DFT results

## Ga₂SiTe(11-20) surface in P3m1, #156, 6.2 Å thick
GGA-PBE results
average nearest-neighbor distance ⟨d_NN⟩: 2.512 Å
vertical distance between the film's topmost and bottommost nuclei: 4.817 Å
minimum nearest-neighbour distance: 2.406 Å

## HfSe₂ in P6₃/mmc, #194, two-dimensional crystal, 3 ML
PBE+D3(BJ) results
average nearest-neighbor distance ⟨d_NN⟩: 2.691 Å
thickness d from the bottommost to the topmost atom: 16.22 Å
average layer-to-layer distance: 6.428 Å

## VFeBr₆ in R3, #146, two-dimensional crystal, 1L
rev-vdW-DF2 results
remark: not the ground state
average nearest-neighbor distance ⟨d_NN⟩: 2.514 Å
thickness d from the bottommost to the topmost atom: 2.903 Å
a-axis length: 6.392 Å

## HfMoAs₄(010) surface in Cm, #8, 8.4 Å thick
GGA-PBEsol results
average nearest-neighbor distance ⟨d_NN⟩: 2.548 Å
vertical distance between the film's topmost and bottommost nuclei: 7.038 Å
minimum nearest-neighbour distance: 2.441 Å

## K₄NaCl₅(010) surface in Immm, #71, 9.2 Å thick
GGA-PBEsol results
average nearest-neighbor distance ⟨d_NN⟩: 3.005 Å
vertical distance between the film's topmost and bottommost nuclei: 6.255 Å
minimum nearest-neighbour distance: 2.822 Å

## rock salt KI(001) surface, 14.4 Å thick
GGA-PBE results
average nearest-neighbor distance ⟨d_NN⟩: 3.565 Å
vertical distance between the film's topmost and bottommost nuclei: 10.87 Å
minimum nearest-neighbour distance: 3.535 Å

## PtPdNi₂(110) surface in Pmmm, #47, 4.3 Å thick
GGA-PBE results
average nearest-neighbor distance ⟨d_NN⟩: 2.567 Å
vertical distance between the film's topmost and bottommost nuclei: 2.284 Å
minimum nearest-neighbour distance: 2.534 Å

## monoclinic GaTe in C2/m, sheet, 1 layer
PBE+D3(BJ) results
remark: doubtful: the k-mesh, or the interpolation on it, may be too coarse
average nearest-neighbor distance ⟨d_NN⟩: 2.554 Å
thickness d from the bottommost to the topmost atom: 5.467 Å
a-axis length: 4.199 Å
lattice constant b: 23.25 Å

## CoFe, (11-20)-cut slab, ≈9-Å-thick layer
GGA-PBE results
remark: doubtful: a missing or small moment may come from starting with too little spin, or none
average nearest-neighbor distance ⟨d_NN⟩: 2.354 Å
thickness d from the bottommost to the topmost atom: 7.199 Å

## InGaAl₂Sb₄(010) surface in Cm, #8, 11.0 Å thick
GGA-PBEsol results
average nearest-neighbor distance ⟨d_NN⟩: 2.669 Å
vertical distance between the film's topmost and bottommost nuclei: 9.619 Å
minimum nearest-neighbour distance: 2.616 Å

## TiPtSe₂Te₂ in Cm, #8, two-dimensional crystal, 2 ML
r2SCAN+D3(BJ) results
average nearest-neighbor distance ⟨d_NN⟩: 2.543 Å
thickness d from the bottommost to the topmost atom: 9.585 Å
average layer-to-layer distance: 6.253 Å

## WMo2Si6 in C222, (001) surface, 19.7 Å film
GGA-PBEsol results
average nearest-neighbor distance ⟨d_NN⟩: 2.519 Å
vertical distance between the film's topmost and bottommost nuclei: 17.62 Å
minimum nearest-neighbour distance: 2.429 Å

## BaSi2 in P6/mmm, (11-20) surface, 6.1 Å film
LDA results
average nearest-neighbor distance ⟨d_NN⟩: 2.714 Å
vertical distance between the film's topmost and bottommost nuclei: 4.736 Å
minimum nearest-neighbour distance: 2.364 Å

## WCu(100) surface in P4/nmm, #129, 7.9 Å thick
GGA-PBEsol results
average nearest-neighbor distance ⟨d_NN⟩: 2.499 Å
vertical distance between the film's topmost and bottommost nuclei: 6.131 Å
minimum nearest-neighbour distance: 2.461 Å

## BiSb₃Se₂Te₄(010) surface in Cm, #8, 4.2 Å thick
GGA-PBEsol results
average nearest-neighbor distance ⟨d_NN⟩: 2.698 Å
vertical distance between the film's topmost and bottommost nuclei: 4.009 Å
minimum nearest-neighbour distance: 2.557 Å

## RhPtO4 in Cmmm, (010) surface, 9.6 Å film
GGA-PBEsol results
average nearest-neighbor distance ⟨d_NN⟩: 1.956 Å
vertical distance between the film's topmost and bottommost nuclei: 8.852 Å
minimum nearest-neighbour distance: 1.903 Å

## TiRe, (010) film, about 9 Å thick ({110} on the underlying cubic axes), with Nb for the outermost Ti
GGA-PBE results
average nearest-neighbor distance ⟨d_NN⟩: 2.648 Å
thickness d from the bottommost to the topmost atom: 7.108 Å
distance from a substituent to the closest unsubstituted atom of the slab: 2.674 Å

## InAlSbBi(11-20) surface in R3m, #160, 6.9 Å thick
GGA-PBE results
average nearest-neighbor distance ⟨d_NN⟩: 2.754 Å
vertical distance between the film's topmost and bottommost nuclei: 5.216 Å
minimum nearest-neighbour distance: 2.671 Å

## GaAs(110) surface, 4.1 Å thick
GGA-PBE results
average nearest-neighbor distance ⟨d_NN⟩: 2.428 Å
vertical distance between the film's topmost and bottommost nuclei: 2.531 Å
minimum nearest-neighbour distance: 2.428 Å

## PdNiAlBi(110) surface in Pmn2₁, #31, 10.5 Å thick
GGA-PBE results
average nearest-neighbor distance ⟨d_NN⟩: 2.536 Å
vertical distance between the film's topmost and bottommost nuclei: 8.678 Å
minimum nearest-neighbour distance: 2.404 Å

## CsCl-type RuAl(110) surface, 8.5 Å thick
GGA-PBE results
average nearest-neighbor distance ⟨d_NN⟩: 2.588 Å
vertical distance between the film's topmost and bottommost nuclei: 6.332 Å
minimum nearest-neighbour distance: 2.584 Å

## B2 TiRu in Pm-3m, (110) surface, 13.1 Å film
GGA-PBE results
average nearest-neighbor distance ⟨d_NN⟩: 2.622 Å
vertical distance between the film's topmost and bottommost nuclei: 10.92 Å
minimum nearest-neighbour distance: 2.535 Å

## PtCuAl₄(110) surface in Cmme, #67, 8.9 Å thick
GGA-PBEsol results
average nearest-neighbor distance ⟨d_NN⟩: 2.496 Å
vertical distance between the film's topmost and bottommost nuclei: 7.328 Å
minimum nearest-neighbour distance: 2.455 Å

## PdNiGe₂(010) surface in Pmc2₁, #26, 12.0 Å thick
GGA-PBEsol results
average nearest-neighbor distance ⟨d_NN⟩: 2.397 Å
vertical distance between the film's topmost and bottommost nuclei: 10.75 Å
minimum nearest-neighbour distance: 2.343 Å

## LuS(10-10) surface in P6₃/mmc, #194, 18.8 Å thick
GGA-PBEsol results
average nearest-neighbor distance ⟨d_NN⟩: 2.664 Å
vertical distance between the film's topmost and bottommost nuclei: 17.61 Å
minimum nearest-neighbour distance: 2.624 Å

## beta-HgS(110) surface, 10.4 Å thick
GGA-PBEsol results
average nearest-neighbor distance ⟨d_NN⟩: 2.499 Å
vertical distance between the film's topmost and bottommost nuclei: 8.651 Å
minimum nearest-neighbour distance: 2.468 Å

## CoPdSi2 in P21, (001) surface, 9.2 Å film
GGA-PBEsol results
average nearest-neighbor distance ⟨d_NN⟩: 2.329 Å
vertical distance between the film's topmost and bottommost nuclei: 8.082 Å
minimum nearest-neighbour distance: 2.269 Å

## TiNbSi4 in Amm2, (010) surface, 5.3 Å film
GGA-PBE results
average nearest-neighbor distance ⟨d_NN⟩: 2.495 Å
vertical distance between the film's topmost and bottommost nuclei: 3.826 Å
minimum nearest-neighbour distance: 2.381 Å

## GeBi₂Se₂Te₂ in R3m, #160, two-dimensional crystal, 2 ML
rev-vdW-DF2 results
average nearest-neighbor distance ⟨d_NN⟩: 2.943 Å
thickness d from the bottommost to the topmost atom: 24.42 Å
average layer-to-layer distance: 13.55 Å

## IrSi, (100)-cut slab, ≈8 Å thick, Si → C substitution at the outermost Si sites
GGA-PBE results
average nearest-neighbor distance ⟨d_NN⟩: 2.203 Å
thickness d from the bottommost to the topmost atom: 6.410 Å
distance from a substituent to the closest unsubstituted atom of the slab: 1.989 Å

## LiPt, (11-20)-cut slab, ≈8 Å thick, Li → In substitution at the outermost Li sites
GGA-PBE results
average nearest-neighbor distance ⟨d_NN⟩: 2.650 Å
thickness d from the bottommost to the topmost atom: 8.029 Å
distance from a substituent to the closest unsubstituted atom of the slab: 2.760 Å

## RuPdSi₄(11-20) surface in R-3m, #166, 6.1 Å thick
GGA-PBE results
average nearest-neighbor distance ⟨d_NN⟩: 2.426 Å
vertical distance between the film's topmost and bottommost nuclei: 4.136 Å
minimum nearest-neighbour distance: 2.382 Å